DFT results

1. orthorhombic CaMoO3 (#62): HSE06, on the structure from r2SCAN+U, of the electrons alone, at long wavelengths linear birefringence 0.146, RI 2.573
2. IrSiTe (P21/c): HSEsol, of the electrons alone, at long wavelengths linear birefringence 0.284, RI 3.843
3. CaB2O4 (Pbcn): r2SCAN, of the electrons alone, at long wavelengths linear birefringence 0.128, RI 1.651
4. Cu2MgO3 (Pmmn): HSE06, on the structure from r2SCAN+U+rVV10, of the electrons alone, at long wavelengths linear birefringence 0.422, RI 2.187
5. 4H-AlN: r2SCAN, of the electrons alone, at long wavelengths linear birefringence 0.024, RI 2.059; vs expt.: AlN (wurtzite, P63mc): refractive index 2.15 (300 K, infrared)
6. monoclinic BiAsO3 (#14): r2SCAN, of the electrons alone, at long wavelengths linear birefringence 0.098, RI 2.243
7. SnTa2O6 (C2/c): r2SCANh, of the electrons alone, at long wavelengths linear birefringence 0.171, RI 2.300; vs expt.: refractive index 2.388 (at 589 nm, least principal value)
8. MgTeS3 (P63): r2SCAN, of the electrons alone, at long wavelengths linear birefringence 0.357, RI 2.607